First-principles data

Compound  Symmetry  Functional  Result
Ag₄Pd₃  Immm  r2SCAN  mean interband ε2 from 800 to 2500 nm 19
Co₉HfMg₂  R3̄m  r2SCAN  site moments (Mg) -0.10 μB; site moments (Hf) -0.38 μB
C₇H₆HgI₂N₂  P2₁/c  HSE06  computed band gap 3.18 eV
C₁₂H₈O₂  P2₁/c  r²SCAN+rVV10  distance to the next valence band 0.00 eV